First-principles data

- CH2CHCHCH2 adsorbed on Ru(10-11), 0.93 nm² surface supercell: rev-vdW-DF2 Φ(θ = 1.1 nm⁻²) 4.36 eV, mean Bader charge per adsorbate at 1.1 per nm² -0.51 e, Φ(θ = 2.2 nm⁻²) 3.84 eV, mean Bader charge per adsorbate at 2.2 per nm² -0.57 e, Φ(θ = 3.2 nm⁻²) 3.73 eV, mean Bader charge per adsorbate at 3.2 per nm² -0.59 e